First-principles data

Q: What does PBEsol+SOC give for 1T-manganese diselenide?
A: The density of states within about 0.2 eV of the Fermi level is 0.555 states/eV per atom, the largest spin moment on one atom is 3.029 μB and the largest orbital moment on one atom, in size is 0.033 μB.
In experiments on MnSe2 (cubic, Pa-3), the ordered moment is 5 μB (for Mn, 4.2 K).

Q: What does SOGGA give for AlZnPdRh (space group P4mm, tetragonal) (uniaxial strain ε = +3% along [110])?
A: The density of states within about 0.2 eV of the Fermi level is 0.288 states/eV per atom, the mean Fermi velocity is 6.192 10⁵ m/s, the energy relative to the unstrained cell is 8.722 meV/atom and the uniaxial stress, positive in tension is 7.107 GPa.

Task: estimate the HSE06 result for SrCuBi (space group P-6m2).
Answer: density of states within about 0.2 eV of the Fermi level 0.118 states/eV per atom, shear modulus (Hill average) 27.16 GPa, Young's modulus (Hill average) 67.36 GPa, elastic constant C11 102.4 GPa, elastic constant C12 35.17 GPa and elastic constant C13 12.74 GPa

Task: estimate the r2SCAN result for Al3Rh2Ti (space group P4/mmm, tetragonal) (-0.75% (001) biaxial strain).
Answer: density of states within about 0.2 eV of the Fermi level 0.392 states/eV per atom, energy relative to the unstrained cell 1.159 meV/atom and mean in-plane stress, positive in tension -1.534 GPa

Q: What does LDA give for NbTaCTe2 (space group C2/m, monoclinic)?
A: The density of states within about 0.2 eV of the Fermi level is 0.228 states/eV per atom.

Q: What does r2SCAN give for LiPd2Sn (space group Fm-3m)?
A: The density of states within about 0.2 eV of the Fermi level is 0.377 states/eV per atom and the mean Fermi velocity is 9.210 10⁵ m/s.

Task: estimate the r²SCAN+SOC result for PtGdLiGe2 (space group I-4m2, tetragonal).
Answer: density of states within about 0.2 eV of the Fermi level 0.325 states/eV per atom, largest spin moment on one atom 6.815 μB and largest orbital moment on one atom, in size 0.009 μB

Task: estimate the PBEsol result for AuCd-type PtNb (uniaxial strain ε = -0.8% along [001]).
Answer: density of states within about 0.2 eV of the Fermi level 0.825 states/eV per atom, mean Fermi velocity 4.194 10⁵ m/s, energy relative to the unstrained cell 1.063 meV/atom and uniaxial stress, positive in tension -2.778 GPa

Q: What does r2SCAN give for SnHgCu2SeTe3 (space group Cm, monoclinic)?
A: The density of states within about 0.2 eV of the Fermi level is 0.061 states/eV per atom, the shear modulus (Hill average) is 20.53 GPa, the Young's modulus (Hill average) is 54.33 GPa, the Poisson's ratio (Hill average) is 0.323, the longitudinal speed of sound in a polycrystal is 3.465 km/s and the transverse speed of sound in a polycrystal is 1.772 km/s.

Task: estimate the HSE06 result for Bi3Y4Sb (space group Cmmm, orthorhombic).
Answer: density of states within about 0.2 eV of the Fermi level 0.093 states/eV per atom, shear modulus (Hill average) 36.19 GPa, Young's modulus (Hill average) 90.30 GPa, Poisson's ratio (Hill average) 0.248, longitudinal speed of sound in a polycrystal 3.815 km/s and transverse speed of sound in a polycrystal 2.209 km/s

Q: What does LDA give for InNb (space group P21/m, monoclinic)?
A: The density of states within about 0.2 eV of the Fermi level is 0.449 states/eV per atom and the mean Fermi velocity is 3.746 10⁵ m/s.

Task: estimate the r²SCAN+SOC result for ZnAu3 (space group P4/mmm, tetragonal).
Answer: density of states within about 0.2 eV of the Fermi level 0.271 states/eV per atom and mean Fermi velocity 11.52 10⁵ m/s

Task: estimate the r2SCAN result for GaVHf (space group Imma, orthorhombic).
Answer: density of states within about 0.2 eV of the Fermi level 0.922 states/eV per atom, Drude plasma energy (mean over directions) 3.161 eV and resistivity times mean free path, ρλ (mean over directions) 13.47 10⁻¹⁶ Ω m²

Q: What does LDA give for Al4Si (space group I4/m, tetragonal)?
A: The density of states within about 0.2 eV of the Fermi level is 0.384 states/eV per atom.

Task: estimate the HSE06 result for Rh4Eu2AsP3 (space group Amm2, orthorhombic) (remark: doubtful: the cell isn't fully relaxed).
Answer: density of states within about 0.2 eV of the Fermi level 0.381 states/eV per atom, spin polarisation near the Fermi level 22.14 % and largest spin moment on one atom 6.889 μB

Q: What does HSE06 give for Pb2PtCaO6 (space group Cmmm, orthorhombic) (uniaxial strain ε = +1.5% along [100]) (remark: doubtful: the average over energy may be far from the value at the Fermi level itself, and can even change the other way)?
A: The density of states within about 0.2 eV of the Fermi level is 0.067 states/eV per atom.